Simulation summary

Compound & Space group & Case & Method & Remark & Result \\
\hline
FeMn$_{3}$Hf$_{2}$ & No. 166 & - & SevenNet-l3i5 (machine-learned potential) & - & ΔH$_{f}$ -0.31 eV/atom \\
2H-SnS$_{2}$ & - & uniaxial [1-100] strain of -3% & r²SCAN+D3(BJ) & - & average volume per atom 22.6 Å³ per atom \\
Sb$_{4}$Al$_{4}$NAs$_{7}$ & No. 160 & - & HSE & - & density of states within about 0.4 eV of the Fermi energy 0.261 states/eV per atom \\
AgCuCaBa & No. 38 & using the BaCaAuAg cell parameters & HSE & - & density of states within about 0.2 eV of the Fermi energy 0.571 states/eV per atom; mean Fermi velocity ⟨v$_{F}$⟩ 4.658 10⁵ m/s \\
GdNaSe$_{2}$ & No. 166 & -2.4% (0001) biaxial strain, out-of-plane dimension fixed & GGA-PBEsol & - & largest atomic spin magnetic moment 6.936 μ_B; E(ε) − E(0) 10.68 meV/atom; average of the two in-plane principal stresses (tension taken as positive) -2.951 GPa \\
Al$_{2}$InCu$_{3}$ & No. 123 & - & PET-OMat-S (machine-learned potential) & doubtful: the cell is unstable against strain in DFT & C11 90.26 GPa; C12 86.93 GPa; C13 78.80 GPa; C33 93.89 GPa; C44 -33.86 GPa \\
YScInGaN4 & Pm & - & GGA-PBEsol & - & v$_{L}$ (polycrystal) 5.946 km/s; polycrystalline shear wave velocity 2.689 km/s; θ$_{D}$ from elastic constants 368.9 K \\
Zn5In2S8 & I-4m2 & - & PET-OMAD-S (machine-learned potential) & - & C44 37.57 GPa; ν (Hill average) 0.294; v$_{L}$ (polycrystal) 4.650 km/s; polycrystalline shear wave velocity 2.513 km/s; θ$_{D}$ from elastic constants 302.0 K \\
Zn$_{4}$MgSe$_{3}$Te$_{2}$ & No. 8 & ε$_{biax}$ = -2% in the (001) plane & GGA-PBEsol & - & softest optical mode frequency at q = 0 (negative if unstable) 43.73 cm-1 \\
In2C3N6 & C2/m & +3% uniaxial strain along [100] & HSE & - & softest optical mode frequency at q = 0 (negative if unstable) -68.06 cm-1 \\
double perovskite NbScBa$_{2}$O$_{6}$ & - & under an applied pressure of 4 GPa & PET-OMat-S (machine-learned potential) & - & average lattice thermal conductivity at room temperature 6.446 W/m-K; κ$_{l}$,avg (300 K, no isotope scattering) 6.462 W/m-K \\
W$_{4}$S$_{5}$Se$_{3}$ & No. 156 & - & GFN1-xTB (tight binding) & - & average volume per atom 17.6 Å³ per atom \\